DFT results

Calculations on SnPb3O6 [R3] with PBEsol yield a formation energy from the elements of -1.0 eV atom⁻¹. Calculations on Sr2CaPt3Si6 (strontium calcium platinum silicide) [No. 12] with TM yield a formation energy from the elements of -0.7 eV atom⁻¹. With MACE-MPA-0 (machine-learned potential), we obtain for Mg2CdZn2Se5 [I-4m2] a formation energy from the elements of -0.9 eV atom⁻¹. Calculations on Sc2HfIn3 intermetallic [No. 123] with PBEsol yield a formation energy from the elements of -0.4 eV atom⁻¹. With r2SCAN, we obtain for Zr4CuPdAs6 (zirconium copper palladium arsenide) [No. 121] a formation energy from the elements of -0.9 eV atom⁻¹. Calculations on MgZn4O5 (magnesium zinc oxide) [No. 82] with r2SCAN yield a formation energy from the elements of -1.9 eV atom⁻¹. Calculations on CaSrGe (calcium strontium germanide) [No. 216] with HSE06 (remark: doubtful: it includes the strain energy of another functional's geometry) yield a formation energy from the elements of -0.6 eV atom⁻¹. With r2SCAN+D4, we obtain for indium sulfide bromide (InSBr) [No. 31] a formation energy from the elements of -0.9 eV atom⁻¹. Calculations on La2Rh3Zn [R-3m] with PBEsol yield a formation energy from the elements of -0.7 eV atom⁻¹. Calculations on YZrAs [P4/nmm] with PET-MAD-S 1.6 (machine-learned potential) yield a formation energy from the elements of -1.1 eV atom⁻¹. With HSE06, we obtain for Tl2Al2SSe3 [No. 156] a formation energy from the elements of -0.8 eV atom⁻¹. Calculations on Mo6RhAg intermetallic [No. 200] with HSE06 yield a formation energy from the elements of 0.3 eV atom⁻¹.